crystal  system  theory  remark  result
methylated amorphous SiO$_2$ with 2.8 Si-CH$_3$/nm² and 1.4 OH/nm² (model of SiOCH)  ethanethiol adsorbed, 1.45 nm² surface unit cell  transition-state theory on optB88-vdW//r²SCAN+rVV10  not checked against measurements; one patch of a glass that a learned potential made; the slab may have a lower form  Arrhenius activation energy E$_a$,des for desorption of the intact molecule, T = 250 °C 0.66 eV; log10 k$_{des}$ (k$_{des}$ in s⁻¹) for desorption of the intact molecule at 150 °C 8.1; log10 k$_{des}$ (k$_{des}$ in s⁻¹) for desorption of the intact molecule at 250 °C 9.6; log10 k$_{des}$ (k$_{des}$ in s⁻¹) for desorption of the intact molecule at 350 °C 10.6; log10 k$_{des}$ (k$_{des}$ in s⁻¹) for desorption of the intact molecule at 450 °C 11.4
Mo(110) (clean surface)  MoO2Cl2 adsorbed on a full inhibitor layer of (dimethylamino)trimethylsilane (bound by SiMe3(NMe2) → SiC5H14N* + ½ H2; 2.0 per nm²), less one molecule per cell,, 1.54 nm² surface unit cell  transition-state theory on r²SCAN+rVV10  not checked against measurements; with estimated vibrations  Arrhenius activation energy E$_a$,des for desorption of the intact molecule, T = 400 °C 5.46 eV; log10 of the frequency factor for molecular desorption in s⁻¹ at 400 °C 18.2; log10 k$_{des}$ (k$_{des}$ in s⁻¹) for desorption of the intact molecule at 250 °C -34.4; log10 k$_{des}$ (k$_{des}$ in s⁻¹) for desorption of the intact molecule at 400 °C -22.7; log10 k$_{des}$ (k$_{des}$ in s⁻¹) for desorption of the intact molecule at 550 °C -15.3
Ru(0001) (clean surface)  tetrakis(dimethylamido)hafnium adsorbed on a full inhibitor layer of butylamine (bound by BuNH2 → C4H10N* + ½ H2; 2.5 per nm²), less one molecule per cell,, 1.57 nm² surface unit cell  transition-state theory on optB88-vdW//r²SCAN+rVV10  not checked against measurements; with estimated vibrations  Arrhenius activation energy E$_a$,des for desorption of the intact molecule, T = 250 °C 1.63 eV; log10 k$_{des}$ (k$_{des}$ in s⁻¹) for desorption of the intact molecule at 150 °C 4.2; log10 k$_{des}$ (k$_{des}$ in s⁻¹) for desorption of the intact molecule at 250 °C 7.9; log10 k$_{des}$ (k$_{des}$ in s⁻¹) for desorption of the intact molecule at 350 °C 10.4
amorphous HfO$_2$ film surface with an areal OH density of 6.7/nm²  methoxo(methyl)bis(methylcyclopentadienyl)hafnium adsorbed on a full inhibitor layer of acetic acid (bound by AcOH + OH* → C2H3O2* + H2O; 6.7 per nm²), 1.19 nm² surface unit cell  transition-state theory on rev-vdW-DF2//r²SCAN+rVV10  not checked against measurements; one patch of a glass that a learned potential made; with estimated vibrations  Arrhenius activation energy E$_a$,des for desorption of the intact molecule, T = 250 °C 0.67 eV; log10 k$_{des}$ (k$_{des}$ in s⁻¹) for desorption of the intact molecule at 150 °C 10.8; log10 k$_{des}$ (k$_{des}$ in s⁻¹) for desorption of the intact molecule at 250 °C 12.3
Co(0001) (clean surface)  MoO2Cl2 adsorbed on a full inhibitor layer of acetylacetone (enol) (bound by Hacac → C5H7O2* + ½ H2; 2.7 per nm²), less one molecule per cell,, 1.47 nm² surface unit cell  transition-state theory on r²SCAN+rVV10  not checked against measurements; with estimated vibrations  Arrhenius activation energy E$_a$,des for desorption of the intact molecule, T = 400 °C 2.39 eV; log10 of the frequency factor for molecular desorption in s⁻¹ at 400 °C 17.2; log10 k$_{des}$ (k$_{des}$ in s⁻¹) for desorption of the intact molecule at 250 °C -5.8; log10 k$_{des}$ (k$_{des}$ in s⁻¹) for desorption of the intact molecule at 400 °C -0.6; log10 k$_{des}$ (k$_{des}$ in s⁻¹) for desorption of the intact molecule at 550 °C 2.6
model ruthenium native oxide, disordered RuO$_2$ on Ru(0001), OH density 3.8 per nm²  HfCl4 adsorbed on a full inhibitor layer of bis(dimethylamino)dimethylsilane (bound by SiMe2(NMe2)2 + H* → SiC4H12N* + C2H7N; 1.9 per nm²), less one molecule per cell,, 1.57 nm² surface unit cell  transition-state theory on optB88-vdW//r²SCAN+rVV10  not checked against measurements; its electronic state is in doubt; one patch of a glass that a learned potential made; with estimated vibrations  Arrhenius activation energy E$_a$,des for desorption of the intact molecule, T = 250 °C 1.88 eV; log10 k$_{des}$ (k$_{des}$ in s⁻¹) for desorption of the intact molecule at 150 °C -3.7; log10 k$_{des}$ (k$_{des}$ in s⁻¹) for desorption of the intact molecule at 250 °C 0.6; log10 k$_{des}$ (k$_{des}$ in s⁻¹) for desorption of the intact molecule at 350 °C 3.5
Cu(111) (clean surface)  bis(ethylcyclopentadienyl)ruthenium adsorbed on a full inhibitor layer of diethyl sulfide (bound by Et2S → C4H9S* + ½ H2; 2.7 per nm²), less one molecule per cell,, 1.48 nm² surface unit cell  transition-state theory on optB88-vdW//r²SCAN+rVV10  not checked against measurements; with estimated vibrations  Arrhenius activation energy E$_a$,des for desorption of the intact molecule, T = 250 °C 1.07 eV; log10 k$_{des}$ (k$_{des}$ in s⁻¹) for desorption of the intact molecule at 150 °C 5.5; log10 k$_{des}$ (k$_{des}$ in s⁻¹) for desorption of the intact molecule at 250 °C 8.0; log10 k$_{des}$ (k$_{des}$ in s⁻¹) for desorption of the intact molecule at 350 °C 9.6
amorphous Al$_2$O$_3$ film surface with an areal OH density of 7.2/nm²  trimethylgallium adsorbed on a full inhibitor layer of (dimethylamino)trimethylsilane (bound by SiMe3(NMe2) + H* → SiC3H9* + C2H7N; 2.7 per nm²), 1.11 nm² surface unit cell  transition-state theory on r²SCAN+rVV10  not checked against measurements; one patch of a glass that a learned potential made; the slab has a lower form; with estimated vibrations  Arrhenius activation energy E$_a$,des for desorption of the intact molecule, T = 250 °C 0.50 eV; log10 of the frequency factor for molecular desorption in s⁻¹ at 250 °C 16.1; log10 k$_{des}$ (k$_{des}$ in s⁻¹) for desorption of the intact molecule at 150 °C 10.2; log10 k$_{des}$ (k$_{des}$ in s⁻¹) for desorption of the intact molecule at 250 °C 11.3; log10 k$_{des}$ (k$_{des}$ in s⁻¹) for desorption of the intact molecule at 350 °C 12.1